## amorphous InGaZnO_x (In/Ga/Zn molar ratio 1/4/1), In atom (bonded to 6 O; 2.71 Å from the defect) at interstitial H (charge +1; as a hydroxyl; nearest metals Ga at 2.5 Å, In at 2.7 Å, Ga at 2.8 Å, In at 3.1 Å and Ga at 3.2 Å)
HSE06 on r2SCAN geometries results
remark: such values missed their lab check, which had only other elements; a learned potential made the glass
¹¹⁵In C_Q: 143 MHz

## bare TiN(100) slab, tetrakis(ethylmethylamido)hafnium adsorbed, in-plane cell area 1.16 nm²
rev-vdW-DF2//r2SCAN+rVV10 results
remark: not checked against measurements; crowded by its periodic images
adsorption energy of the intact molecule, negative when bound: -2.33 eV

## gaseous CoCp(CO)(N2)⁺, doublet, cation of: carbonyl(cyclopentadienyl)(dinitrogen)cobalt
r2SCAN-D4//ωB97X-D3(BJ) results
ΔE_el(doublet → quartet): 1.01 eV

## gaseous W(CO)2(NO), name: dicarbonyl(nitrosyl)tungsten
ωB97M-V//ωB97X-D3(BJ) results
remark: not checked against measurements; a ground state's spin is unsure; spin-contaminated
adiabatic EA: 1.83 eV
vertical electron detachment energy of the anion: 2.21 eV

## clean (110) surface of RuAl, Ta atom (in Cl4Ta; bonded to 4 Cl, and to 2 Ru and 2 Al of the surface) of reacted TaCl5 (split into Cl4Ta (on Al and Ru) and Cl (on Al and Ru)), adsorbate coverage of 1.00 per nm²
RPBE ΔSCF on r2SCAN+rVV10 geometries results
remark: its lab check passed, but had no case like this; its calibration, in a metal, may not carry over; other products may be lower; less sure for a transition metal in a compound
BE(Ta 4f7/2) relative to the Fermi edge with single-line experimental calibration: 24.06 eV

## CNH2* on Si-terminated Mo5Si3(110)
RPBE//rev-vdW-DF2 results
remark: the same calculation in rev-vdW-DF2 missed its lab check
reaction energy to form it from the gases CH4, NH3 and H2: 1.46 eV

## wet-etch step in which H3PO4 in water breaks the Sc-N bond of the ScN cluster model Sc(OH)2(H2O)-NHSc(OH)2(H2O), extra explicit waters: 3, etchant: 1 M, path: new group binds to the metal first
B3LYP-D4/C-PCM results
remark: this method missed its lab check; rough, as its top isn't a saddle; the metal has fewer neighbors than in many solids, so may react far more easily than its film; the metal may hold too few waters; ωB97M-V's barriers on metals are below measured ones; forms with a further bridge, which can be much lower, were left out
Gibbs free energy rise ΔG (25 °C, between the two barrier-defining points of ωB97M-V): 55.7 kJ mol⁻¹

## fcc Au Σ59(7-13)/[11-2] symmetric tilt boundary
RPBE results
remark: the same calculation in r2SCAN missed its lab check; a lower structure may exist
σ_GB (grain boundary energy): 0.362 J/m2

## the aqueous conversion of [MoO2(C2H3O3)(OH)(H2O)] (distorted octahedral, singlet, ligand bound by 1 alcohol OH and 1 carboxyl O, protonated at coordinated alcohol O) to [MoO2(C2H3O3)(OH)] (trigonal bipyramidal, singlet, ligand bound by 1 alcohol O and 1 carboxyl O, protonated at carboxyl O), balanced by liquid water; ligand, in any protonation state: glycolate
ωB97M-V/SMD//B3LYP-D4 with no outer waters results
remark: not checked against measurements
standard Gibbs energy change at 25 °C: -0.5 kJ mol⁻¹

## gas-phase reaction TiMe4 + NH3 → TiMe3(NH2) + CH4
transition-state theory on ωB97M-V//PBE0-D3(BJ) results
remark: not checked against measurements; the barrier from the reactants' complex may be much higher
decadic logarithm of the rate per molecule (s⁻¹) at T = 200 °C with 100 Pa of the co-reactant: -3.9
decadic logarithm of the rate per molecule (s⁻¹) at T = 300 °C with 100 Pa of the co-reactant: -2.7
decadic logarithm of the rate per molecule (s⁻¹) at T = 400 °C with 100 Pa of the co-reactant: -1.8

## β-Si3N4(0001) with 6.0 F and 6.0 NH per nm², recoil ejection of SiF from the surface, SiF launched as a whole with 21.86 eV along the outward normal, its Si having 3 bonds to surface N and lying 1.28 Å below the outermost atom, 1.50 nm² surface cell, T = 0 K, single trajectory
r2SCAN molecular dynamics results
local moment μ(SiF) (within atomic spheres, t = 5.73 fs): 0.00 μ_B
local moment μ(SiF) (within atomic spheres, t = 11.63 fs): 0.00 μ_B
local moment μ(SiF) (within atomic spheres, t = 19.05 fs): 0.17 μ_B
local moment μ(SiF) (within atomic spheres, t = 27.44 fs): 0.22 μ_B
local moment μ(SiF) (within atomic spheres, t = 37.19 fs): 0.05 μ_B
local moment μ(SiF) (within atomic spheres, t = 52.19 fs): 0.14 μ_B

## the gas-phase dissociation Li(O2CH) → Li + O2CH
CCSD(T)//ωB97X-D3(BJ) results
remark: not checked against measurements
bond dissociation energy (BDE) at 0 K: 5.46 eV

## solid Al(thf)Cl3, molecular crystal, space group P21, hypothetical packing copied from the Ga analogue
r2SCAN-D4//rev-vdW-DF2 results
remark: the same calculation in rev-vdW-DF2 missed its lab check on differences between like compounds; melting and decomposition are ignored; this method overstates metal-organics' vapor pressures, on average over tenfold
log10 of the vapor pressure in Pa at 25 °C: -0.5
log10 of the vapor pressure in Pa at 75 °C: 1.8
log10 of the vapor pressure in Pa at 125 °C: 3.5
log10 of the vapor pressure in Pa at 175 °C: 4.8
solid–vapour equilibrium temperature at 1 Torr: 358 K

## Sc-O bond breaking by F⁻(aq) in Sc2O3 modeled as a Sc(OH)2(H2O)-OSc(OH)2(H2O) cluster, extra explicit waters: 3, etchant: 1 M, path: new group binds to the metal first
ωB97M-V/C-PCM//B3LYP-D4 results
remark: this method missed its lab check; the change with temperature is unreliable; the metal has fewer neighbors than in many solids, so may react far more easily than its film; the metal may hold too few waters; ωB97M-V's barriers on metals are below measured ones; forms with a further bridge, which can be much lower, were left out
log10 of the pseudo-first-order Eyring rate constant per bond in s⁻¹ at 80 °C and 1 mol/L etchant: 4.7

## first intermediate in the aqueous cleavage of the Si-N bond of SiF3-NHSiH3 (a cluster model of silicon nitride) by water (helped by H2PO4⁻), 3 further explicit waters, etchant at 1 mol/L, associative path; at this point: adduct
B3LYP-D4/C-PCM results
distance between the central Si and the leaving N: 1.731 angstrom
Si–O bond distance (new bond): 1.688 angstrom
bond angle between the newly attached and departing groups: 121 degrees

## the gas-phase dissociative electron attachment e⁻ + BH(NEtMe) → BH⁻ + NEtMe
ωB97M-V//ωB97X-D3(BJ) results
remark: not checked against measurements
thermochemical reaction threshold ΔE(0 K): 4.39 eV

## Ru(0001)-(2×2) with 0.25 ML of O in hcp sites, O atom (bonded to H and C; donating an H bond to O) of intact adsorbed tBuCOOH, adsorbate coverage of 0.99 per nm²
PBEsol ΔSCF on r2SCAN+rVV10 geometries results
remark: not checked against measurements
core-level O 1s binding-energy shift (relative to O bonded to H and C in gaseous tBuCOOH, after adding the adsorbate-free surface's work function): -1.37 eV

## AlIr (No. 221), Cr_Ir at the (110) APB, displacement vector 1/2[1-11], after lateral displacement from the ideal structure
r2SCAN results
remark: not checked against measurements
segregation energy at the site closest to the fault plane (negative = bound): -0.295 eV

## gaseous ClNO2⁻, doublet, much stretched, anion of: nitryl chloride
ωB97X-D3(BJ) results
zero-point vibrational energy: 0.261 eV

## gaseous CClBr3, name: tribromochloromethane
PBE0-D3(BJ)//ωB97X-D3(BJ) results
remark: not checked against measurements
VEA: 0.71 eV
adiabatic EA: 1.60 eV
vertical electron detachment energy of the anion: 2.89 eV

## (-301) twin boundary in m-HfO2
r2SCAN results
remark: not checked against measurements; a lower structure may exist
W_sep: 2.70 J/m2

## hydrogen-passivated Ge(100)-2×1 surface with one hydrogen atom on each dimer atom, etch step (*Ge)2(*GeH)GeH + MeOH(g) → (*Ge)2(*GeH)Ge(OCH3) + H2(g) (MeOH replacing H), A_cell = 1.28 nm²
r2SCAN+rVV10 results
dipole change Δμ per cell along the outward surface normal (TS minus starting surface): 0.03 e Å
Hirshfeld (stockholder) charge of the reacting germanium atom in the activated complex: 0.16 e
Hirshfeld (stockholder) charge of the reacting oxygen atom in the activated complex: -0.16 e
dipole moment change Δμ_z per cell (z pointing out of the surface, after minus before the step, any volatile product removed): -0.07 e Å

## N adatom overlayer on Si-terminated TiSi2(111) (C54 phase), slab cell with a surface area of 1.36 nm²
rev-vdW-DF2 results
remark: the surface itself rearranges; lies above a mixture of thinner and denser layers in rev-vdW-DF2
work function Φ at 6.6 nm⁻²: 4.61 eV
average net Bader charge on each adsorbate at 6.6 nm^-2: -2.02 e
work function Φ at 8.8 nm⁻²: 4.68 eV
average net Bader charge on each adsorbate at 8.8 nm^-2: -2.05 e
work function Φ at 13.2 nm⁻²: 4.78 eV
average net Bader charge on each adsorbate at 13.2 nm^-2: -2.04 e

## CuAu-ordered GaAlAs2 (P-4m2), Ta on Ga's site, an ordered alloy
HSE06 results
remark: spin-orbit coupling matters here, and is left out; less sure for a partly filled d or f shell
(+1/0) level relative to the valence band maximum: 0.83 eV
(+1/0) level's depth below the conduction band minimum: 1.02 eV

## silicon-rich hydrogenated amorphous silicon nitride (SiN:H) with 13% H (modelled as Si52N56H16), reaction Si-N + H2 → Si-H + H-N of one molecule with one Si-N bond, at one 1.79 Å bond picked as typical, with the attacked Si bonded to 1 H, 2 N and 1 Si, and the leaving N to 3 Si at angles of 108° and 115° to the bond, in the product
r2SCAN+rVV10 results
remark: the glass is a bond-switching model
d(Si–N) between the attacked and leaving atoms: 2.73 angstrom
interatomic distance from the attacked Si center to the attacking H of the reacting molecule: 1.48 angstrom
d(H_attacking–H_transferred): 2.21 angstrom
distance d(N–H) between the leaving and transferred atoms: 1.04 angstrom

## amorphous SiO2 with 4.1 OH/nm², reaction O-H* + SiMe3(OMe) → O-SiMe2(OMe)* + CH4 (first ligand exchange), in-plane supercell area 1.45 nm²
r2SCAN+rVV10 results
remark: not checked against measurements; one patch of a glass that a learned potential made; the reference surface relaxed to a lower form
E_ads of the unreacted molecule (negative = bound): -1.02 eV
overall reaction energy, from separated reactants to separated products: -1.64 eV
overall reaction energy at the best site found, separated reactants to separated products: -2.09 eV
reaction energy to the adsorbed product state, referenced to the separated reactants, before desorption: -1.89 eV
energy required to desorb the gaseous product: 0.25 eV

## reaction TaCp(NH)(CO)* → TaCp(CO)* + NH* on N-terminated ε-TaN(10-11)
harmonic transition-state theory on r2SCAN+rVV10//rev-vdW-DF2 results
remark: the same calculation in rev-vdW-DF2 missed its lab check on barriers; the saddle has no imaginary mode on a rigid slab; the barrier may be too low, as DFT didn't follow the whole path
decadic logarithm of the forward rate coefficient in s⁻¹ at 200 °C: 8.3
decadic logarithm of the forward rate coefficient in s⁻¹ at 300 °C: 9.1
decadic logarithm of the forward rate coefficient in s⁻¹ at 400 °C: 9.7
log10 k_b (s⁻¹ per site, unit coverages) at 300 °C: 3.5

## gas-phase dissociation TMDSO⁺ → (CH3)2SiHOSi(CH3)2⁺ + H, parent molecule: 1,1,3,3-tetramethyldisiloxane
ωB97M-V//ωB97X-D3(BJ) results
remark: not checked against measurements
dissociation energy (T = 0 K): 0.36 eV

## the gas-phase dissociation BMe3(OH2) → BMe2(OH2) + CH3
r2SCAN-D4//ωB97X-D3(BJ) results
remark: not checked against measurements
bond dissociation energy (BDE) at 0 K: 3.90 eV

## pair of neutral Na and Ni atoms in vacuum, lowest electronic state located, positive if the negative end points away from Ni
scalar-relativistic r2SCAN results
permanent dipole moment (PDM) at R = 1 Å: -0.56 D
permanent dipole moment (PDM) at R = 1.1 Å: -2.37 D
permanent dipole moment (PDM) at R = 1.2 Å: -3.28 D
permanent dipole moment (PDM) at R = 1.3 Å: -3.60 D
permanent dipole moment (PDM) at R = 1.4 Å: -3.68 D
permanent dipole moment (PDM) at R = 1.5 Å: -3.72 D

## Ta2O5 glass, one N2 molecule, at the transition state in the bottleneck of one simulation cell, within a ring of 6 Ta and 6 O, centered 1.48 Å from the nearest atom of the unperturbed glass, shortest contact N···O 2.38 Å
r2SCAN+rVV10 results
remark: a learned potential made the glass; bonds of the glass change; a lower path may be missing
net charge of the molecule from Bader analysis: -0.07 e
length of the intramolecular bond (r_intra): 1.120 angstrom
maximum displacement d_max of any glass atom: 1.12 angstrom
glass-network distortion energy ΔE_dist: 1.33 eV

## clean (110) facet of Mo, inhibitor layer of ethanethiol (bound by EtSH → C2H5S* + ½ H2), in-plane cell area 1.54 nm²
rev-vdW-DF2//r2SCAN+rVV10 results
remark: r2SCAN+rVV10 missed its lab check on layers' densities and losses
stepwise reaction energy per added molecule for a coverage increase from 0 to 0.7 molecules/nm²: -2.68 eV
stepwise reaction energy per added molecule for a coverage increase from 0.7 to 1.3 molecules/nm²: -2.62 eV
stepwise reaction energy per added molecule for a coverage increase from 1.3 to 2.6 molecules/nm²: -2.57 eV
stepwise reaction energy per added molecule for a coverage increase from 2.6 to 3.3 molecules/nm²: -2.46 eV
stepwise reaction energy per added molecule for a coverage increase from 3.3 to 4.6 molecules/nm²: -2.35 eV
stepwise reaction energy per added molecule for a coverage increase from 4.6 to 5.2 molecules/nm²: -1.99 eV